Computed values

formula & space group & case & functional & mean atomic volume [Å³/atom] \\
\hline
Cr2V3I12 & C2/m & - & r2SCAN+rVV10 & 33 \\
HgGeB2O6 & I212121 & - & PBE & 36 \\
TiPO3F3 & P-1 & spin-paired calculation & r2SCAN+rVV10 & 13 \\
K2PdTe2 & Immm & - & optB86b-vdW & 32 \\
La6Mn4Co9Sb & I4/mcm & - & r2SCAN & 20 \\
Sr9Ca9Ni2 & R3m & - & r2SCAN & 45 \\
RbMgP & P63/mmc & - & r2SCAN+rVV10 & 29 \\
Ni3O5 & C2/c & - & PBE & 9 \\
Ca2Mn2AsBr5 & P-3m1 & - & r2SCAN+U+rVV10 & 30 \\
LuBiF6 & P21/m & - & r2SCAN & 13 \\
CsInI3 & Pm-3m & - & r2SCAN+rVV10 & 44 \\
KCuZrSe3 & Cmcm & - & r2SCAN+rVV10 & 24 \\